Compound  Symmetry  Method  Result
PtHf4Si3  No. 6  PBE  calculated density 11.50 g/cm^3; average distance from each atom to its closest neighbor 2.607 Å; unit-cell parameter a 5.314 Å; b-axis lattice constant 3.810 Å; c 7.084 Å; β (conventional cell) 90.24 deg
GaInCs2Se4  No. 121  PBEsol  calculated density 5.087 g/cm^3; average distance from each atom to its closest neighbor 2.733 Å; unit-cell parameter a 8.504 Å; c 6.918 Å; mean Cs-site bond distance (CN = 10) 3.615 Å
ScAlN2  I-42d  PBEsol  calculated density 3.384 g/cm^3; average distance from each atom to its closest neighbor 1.958 Å; unit-cell parameter a 4.660 Å; c 9.037 Å; mean Sc-site bond distance (CN = 4) 2.088 Å
AlGaNAs  P-6m2  PBE+D3(BJ)  calculated density 3.879 g/cm^3; average distance from each atom to its closest neighbor 2.137 Å; unit-cell parameter a 3.701 Å; mean Ga-site bond distance (CN = 3) 2.137 Å